Calculated properties

Crystal & Space group & System & Method & Remark & Result \\
\hline
aqueous cleavage of the Si-O bond of Si(CH3)2-O in the ring Si(CH3)2O(SiH2O)2 (a cluster model of a low-k organosilicate) by OH⁻ & - & microsolvated by 3 extra waters, 1 mol/L etchant, associative route & ωB97M-V/SMD//B3LYP-D4 & this method missed its lab check & free energy of the pre-reaction complex with respect to the isolated reactants at 25 °C 35.2 kJ mol⁻¹; Gibbs free energy of the first transition state (Si-O bond formation) relative to the separated reactants at 25 °C 58.6 kJ mol⁻¹; Gibbs free energy of the intermediate (adduct) relative to the separated reactants at 25 °C 41.3 kJ mol⁻¹; G_rel(TS2) at 25 °C (Si–O bond rupture, isolated reactants = 0) 43.0 kJ mol⁻¹; ΔG of the product complex vs. separated reactants (25 °C) -19.7 kJ mol⁻¹ \\
gas-phase dissociation InMe2(NSi2H6)⁺ → InMe(NSi2H6)⁺ + CH3 & - & - & ωB97M-V//ωB97X-D3(BJ) & not checked against measurements & 0 K dissociation energy 0.84 eV \\
amorphous 3:1:2 indium-gallium-zinc oxide & - & O atom (bonded to 4 Zn at 1.91 to 2.21 Å), defect-free, melt-quenched sample 1 & r²SCAN with semicore states & such values missed their lab check; a learned potential made the glass; the sign means little, as η is near 1 & ¹⁷O quadrupole coupling constant (C_Q) 2.22 MHz \\
SnF4(001) & - & reaction Sn(NMe2)* + F* + HNMe2(g) → Sn(NMe2)2* + HF(g) at a top Sn atom (originally bonded to 6 F), 1.65 nm² cell & HSE06-D3(BJ)//r²SCAN+rVV10 & not checked against measurements; a state may be metastable & ligand uptake energy (negative = exothermic) 0.47 eV \\
amorphous InGaZnO4 with a low mass density of 5.24 g cm⁻³ & - & O atom (bonded to 2 In and 2 Zn; 3.42 Å from the defect) at an O vacancy holding two H (charge +2; as one H on metal and a hydroxyl; the missing O was bonded to 1 In, 1 Ga and 1 Zn; nearest metals Ga at 1.6 Å, Zn at 2.0 Å, Zn at 3.0 Å, In at 3.0 Å and In at 3.6 Å) & DFT (r2SCAN) & such values missed their lab check; a learned potential made the glass & ¹⁷O quadrupole coupling constant (C_Q) -1.68 MHz; η_Q 0.40 \\
α-cristobalite SiO2(101) with 4.9 OCH3 per nm² & - & recoil ejection of CH3 from the surface, CH3 launched as a whole along the outward normal, its C having 1 bond to surface O and lying 1.02 Å below the outermost atom, 1.63 nm² surface cell, T = 0 K & HSE06 on r²SCAN geometries & not checked against measurements & energy to remove a neutral CH3 fragment to infinity without any relaxation 4.65 eV \\
SiBr2I2 adsorbed on Si-terminated C49-TiSi2(021) (axes a < c < b) & - & - & optB88-vdW//rev-vdW-DF2 & the same calculation in rev-vdW-DF2 missed its lab check on binding energies; some starts fell apart, so it may be short-lived & Gibbs adsorption energy within the harmonic approximation at 200 °C and 10 Pa 0.69 eV; Gibbs adsorption energy within the harmonic approximation at 300 °C and 10 Pa 0.96 eV; Gibbs adsorption energy within the harmonic approximation at 400 °C and 10 Pa 1.23 eV \\
electron-impact fragmentation of ZrCl3(OCH2CF3) gas into the positive ion ZrCl3⁺ and the negative ion OCH2CF3⁻ & - & - & r²SCAN-D4//ωB97X-D3(BJ) & not checked against measurements & minimum energy thermochemically required for the reaction at 0 K 10.24 eV \\
the reaction acac* → CH3C(CH)O* + CH3CO* on Al-terminated RuAl(100) & - & acac: acetylacetonate & r²SCAN+rVV10//rev-vdW-DF2 & the same calculation in rev-vdW-DF2 missed its lab check; the top lies below the separated reactants or products & activation barrier relative to the adsorbed reactant 0.45 eV \\
Si-N bond breaking by HF(aq) plus H3O⁺(aq) in SiCN modeled as a Si(NH2)3-N(CH3)SiH3 cluster & - & associative route in 1 M pre-associated etchant with 3 extra explicit solvent waters & ωB97M-V/C-PCM//B3LYP-D4 & this method missed its lab check; the change with temperature is unreliable; probably overstates the barrier, as another protonated group would leave first; a lower path may exist; ωB97M-V's Si-N barriers are far below those from measured etch rates & log10(k_Eyring/s⁻¹) per bond at 80 °C with 1 mol/L pre-associated etchant 6.0 \\
amorphous 3:2:1 indium-gallium-zinc oxide & - & O atom (neighbours Ga at 1.89 Å (which has 4 O), In at 2.10 Å (5 O), In at 2.13 Å (4 O); 2.52 Å from the defect) at interstitial H (charge -1; as H on metal; nearest metals Zn at 1.8 Å, In at 1.9 Å, Ga at 2.9 Å, Zn at 3.1 Å and In at 3.1 Å) & DFT (r2SCAN) & such values missed their lab check; a learned potential made the glass; usually not the lowest form at this charge & ¹⁷O quadrupole coupling constant (C_Q) 5.90 MHz; η_Q 0.28 \\
Co(0001) (clean surface) & - & reaction [C6H17N2Si]* + HfCl4 → Cl* + [C6H17N2Si]HfCl3* at a full inhibitor layer of bis(dimethylamino)dimethylsilane (bound by SiMe2(NMe2)2 → SiC6H17N2* + ½ H2; 0.7 per nm²), in-plane cell area 1.47 nm², pressure of the gas 10 Pa & transition-state theory on r²SCAN+rVV10 & not checked against measurements; from a constrained structure, not a true saddle; with estimated vibrations & log10 A (s⁻¹), reaction from the adsorbed state, 250 °C 13.1; log10 of the first-order rate constant for reaction of the adsorbed species, in s⁻¹, at 250 °C -4.7 \\
gaseous Nb(OH)⁻ & - & quartet, anion of: hydroxoniobium & ωB97X-D3(BJ) & - & zero-point energy 0.308 eV \\
a (001) superlattice of rutile TiO2 and HfO2 & - & 3 and 1 cation planes in turn, stress-free, space group Imma & DFT (PBEsol) & not checked against measurements & lowest Γ-point optical phonon frequency (24-atom cell, no LO-TO splitting) 52 cm-1; Gamma-point frequency of the top optical branch (24-atom cell, nonanalytic term omitted) 804 cm-1 \\
a-In-Zn-O (In:Zn = 1:5) containing an Cl_i defect & - & at a site where it rests at charge -1 as a chloride ion, with Cl bonded to Zn at 2.55 Å, In at 2.55 Å, Zn at 2.77 Å, Zn at 2.81 Å, Fermi level at the conduction band minimum, against ½Cl2 & HSE06 (relaxed in HSE06) & a learned potential made the glass; not checked against measurements; one site in one model; includes a lasting rearrangement of the glass & E_f (q = -1) -0.87 eV \\
AlPdLi2 & F-43m & r2SCAN-relaxed structure & DFT (r2SCAN) & - & specific Sharvin conductance, (001) plane 0.936 ×10¹⁵ S/m²; specific Sharvin conductance, (110) plane 0.887 ×10¹⁵ S/m²; specific Sharvin conductance, (111) plane 0.906 ×10¹⁵ S/m² \\
the reaction SiH2F2* → SiHF2* + H* on Ir(211) & - & - & r²SCAN+rVV10//rev-vdW-DF2 & the same calculation in rev-vdW-DF2 missed its lab check; it probably has a faster way to split; the saddle is mainly another motion than the bond's breaking & activation barrier relative to the adsorbed reactant 0.06 eV; energy of the activated complex relative to the reactant in the gas phase -0.39 eV \\
the gas-phase ion-pair formation e⁻ + ZnCl(acac) → Zn(acac)⁺ + Cl⁻ + e⁻ & - & acac: acetylacetonato & ωB97M-V//ωB97X-D3(BJ) & not checked against measurements & minimum energy thermochemically required for the reaction at 0 K 7.81 eV \\
inward migration of boron at the Al/Ni-terminated (110) surface of NiAl & - & θ_B = 1.4 atoms/nm², lowest surface minimum → lowest subsurface minimum ≤ 2.15 Å deep & BEEF-vdW on rescaled rev-vdW-DF2 geometries & not checked against measurements & ZPE-uncorrected overall barrier 0.81 eV \\
polar orthorhombic (space group No. 29) ZrO2 co-substituted with La (6.25% of cation sites) and Ti (3.12% of cation sites) plus compensating O-site vacancies (1.56% of O sites) & - & zero pressure, one Zr29La2TiO63 SQS & DFT (LDA) & - & ε_r^S (static, mean) 27.1; static dielectric constant along the long a axis at fixed strain 22.9; constant-strain static dielectric constant, b-axis component 28.3; static dielectric constant parallel to the polarization axis c at constant strain 30.0 \\
F–Ni pair (neutral atoms, isolated) & - & energy: CM frame, scattering: classical, potential: repulsive part, state: lowest found & scalar-relativistic Hartree-Fock & not checked against measurements & transport cross-section σ_tr at E = 100 eV 2.32 Å²; transport cross-section σ_tr at E = 300 eV 1.30 Å²; transport cross-section σ_tr at E = 1000 eV 0.632 Å²; transport cross-section σ_tr at E = 3000 eV 0.290 Å² \\
α-Al2O3(0001), hydroxylated, 15.3 bridging OH groups/nm² & - & reaction O-H* + O-InMe2* → (O)2InMe* + CH4 (later ligand exchange; following O-H* + InMe3 → O-InMe2* + CH4; the grafted In is bonded to one O and one OH of the surface), 1.37 nm² supercell & transition-state theory on HSE06-D3(BJ)//r²SCAN+rVV10 & r2SCAN+rVV10 missed its lab check on barriers & log10 of the rate constant in s⁻¹ at 100 °C 1.4; log10 of the rate constant in s⁻¹ at 200 °C 3.9; log10 of the rate constant in s⁻¹ at 300 °C 5.4; log10 of the rate constant in s⁻¹ at 400 °C 6.6 \\
gas-phase dissociative ionization e⁻ + Ta(NtBu)(NH2)2 → Ta(NtBu)(NH2) + NH2⁺ + 2 e⁻ & - & - & ωB97M-V//ωB97X-D3(BJ) & not checked against measurements & minimum energy thermochemically required for the reaction at 0 K 15.64 eV \\
bare amorphous HfO2 & - & reaction Hf* + 4 Hacac(g) → Hf vacancy holding 4 H + Hf(acac)4(g) at a top Hf atom (originally bonded to 5 O), 1.19 nm² cell & RPBE//r²SCAN+rVV10 & r2SCAN+rVV10 missed its lab check on which materials etch; one patch of a glass that a learned potential made & ΔE_rxn per atom removed (overall reaction) -1.95 eV \\
reaction CHC* → CH* + C* on Ru(0001) precovered with 3.9 CN per nm² & - & supercell area of 1.02 nm² & rev-vdW-DF2 & - & d_TS(C–C) of the breaking bond 2.38 Å; abs(ν_imag) at the TS, rigid slab 153 cm-1; net Bader charge of the adsorbate at the transition state -0.82 e; ZPE correction to the forward barrier -0.05 eV \\
amorphous 2:1:2 indium-gallium-zinc oxide & - & In atom (bonded to 6 O; 3.45 Å from the defect) at interstitial H (charge -1; as a hydroxyl; nearest metals Zn at 2.3 Å, Zn at 2.4 Å, In at 2.5 Å, In at 2.7 Å and In at 3.3 Å) & HSE06 on r²SCAN geometries & such values missed their lab check, which had only other elements; a learned potential made the glass; metals trap two of the electrons, and in HSE06 such forms are almost never as stable as charge +1; includes a lasting rearrangement of the glass & ¹¹⁵In nuclear quadrupole coupling constant (C_Q) -243 MHz \\
Al2Cu & I4/mcm & P in an interstitial position, P2 partial pressure of 1 bar, provided no compound precipitates & DFT (r2SCAN) & not checked against measurements & base-10 logarithm of the solid solubility of phosphorus at 100 °C in atoms per matrix atom -7.0; base-10 logarithm of the solid solubility of phosphorus at 400 °C in atoms per matrix atom -5.9; base-10 logarithm of the solid solubility of phosphorus at 800 °C in atoms per matrix atom -5.2 \\
Mn–Y pair (neutral atoms, isolated) & - & lowest electronic state found, unrestricted calculation & scalar-relativistic MP2 & unlike r2SCAN's & net number of unpaired electrons at 0.45 Å 2; net number of unpaired electrons at 0.5 Å 0.00; net number of unpaired electrons at 1.5 Å 0.00; net number of unpaired electrons at 2.2 Å 4 \\
acid ionization [Zr(HPO4)(OH)2(H2O)3](aq) ⇌ H⁺(aq) + [Zr(HPO4)(OH)3(H2O)2]⁻(aq) & - & ligand, in any protonation state: phosphate & PBE0-D3(BJ)/SMD//B3LYP-D4 with no outer waters and a literature proton hydration energy & the same calculation in ωB97M-V/SMD missed its lab check; the method's mean absolute error on like measurements is 4.1 log units & pKa (25 °C) 3.5 \\
freestanding (111)-oriented monoclinic ZrO2 (P21/c) thin film with a thickness of 5 cation layers & - & 2×1 surface cell, no adsorbates & r²SCAN+rVV10 & not checked against measurements & average bond length in cation layer 1 from the surface (averaged over both surfaces) 2.115 Å; average bond length in cation layer 2 from the surface (averaged over both surfaces) 2.139 Å; average bond length in cation layer 3 from the surface (averaged over both surfaces) 2.140 Å \\
SiCHCH2 adsorbate on Cu(111) & - & - & optB88-vdW//rev-vdW-DF2 & the same calculation in rev-vdW-DF2 missed its lab check & formation energy E_f with respect to gaseous CH4, SiH4 and H2 2.27 eV \\
In-Ga-O in the amorphous phase (In:Ga at. ratio 2:1) & - & In atom (with a share of the trapped electrons; neighbours O at 2.18, 2.18, 2.18 and 2.21 Å; nearest metal In at 2.82 Å; 1.88 Å from the defect) at an O vacancy holding one H (charge -1; as H on metal; the missing O was bonded to 2 In and 1 Ga; nearest metals In at 1.4 Å, In at 1.9 Å, Ga at 2.2 Å, In at 3.4 Å and In at 3.4 Å) & DFT (r2SCAN) & such values missed their lab check, which had only other elements; a learned potential made the glass; metals trap two of the electrons, and in HSE06 such forms are almost never as stable as charge +1 & ¹¹⁵In nuclear quadrupole coupling constant (C_Q) 281 MHz; η_Q 0.73 \\